DFT results

Formula; Case; Theory; Remark; ΔEB(O 1s, initial state) with respect to the pristine-film O average [eV]; Initial-state oxygen 1s core-electron binding energy minus that of the same atom without the defect [eV]
amorphous InGaZnO4 of low density (4.75 g/cm³); "O atom (neighbours Ga at 1.79 Å (which has 4 O), In at 2.09 Å (5 O), In at 2.21 Å (4 O); 2.82 Å from the defect) at an O vacancy (charge 0; the missing O was bonded to 1 In, 1 Ga and 1 Zn; nearest metals In at 1.5 Å, Zn at 1.7 Å, Ga at 2.7 Å, Zn at 2.9 Å and Zn at 3.5 Å)"; r2SCAN; "not checked against measurements; a learned potential made the glass; includes a lasting rearrangement of the glass; with the core hole its sign may differ"; -0.62; -0.62